Simulation summary

r2SCAN run on iron monoboride (Cmcm, #63), for T = 600 K (remark: metallic, and in good metals electrons carry most of the heat; the lattice part leaves out scattering by electrons, so may be too high) finished: lattice thermal conductivity (k_L) = 26 W/(m K), k_L (no isotope scattering) = 26 W/(m K), lattice thermal conductivity at a crystallite size of 100 nm = 17 W/(m K), phononic thermal diffusivity = 5.5 mm²/s, isochoric heat capacity per unit volume = 4.67 MJ/(m³ K), anharmonic phonon linewidth as a percentage of phonon frequency (weighted by heat capacity) = 1.6
r2SCAN+SOC run on CdGeAsP (Cc) (remark: The undoped crystal's own electrons and holes change the coefficient by 10 μV/K or more up to 10¹⁸ per cm³ at 900 K, and the second set's often at heavier doping and lower temperature too. Those values hang on the gap, and on giving electrons and holes the same relaxation time. r2SCAN usually makes a gap too narrow. HSE06 gives these bands a gap of 1.06 eV) finished: conductivity-to-relaxation-time ratio (undoped, most conductive direction, 600 K) = 0.0058 ×10¹⁸ per Ω m s, conductivity-to-relaxation-time ratio (undoped, most conductive direction, 900 K) = 0.088 ×10¹⁸ per Ω m s, undoped electrical conductivity normalised by relaxation time τ (second principal axis, 600 K) = 0.0043 ×10¹⁸ per Ω m s, undoped electrical conductivity normalised by relaxation time τ (second principal axis, 900 K) = 0.070 ×10¹⁸ per Ω m s, undoped σ/τ along the least conducting axis at 600 K = 0.0043 ×10¹⁸ per Ω m s, undoped σ/τ along the least conducting axis at 900 K = 0.070 ×10¹⁸ per Ω m s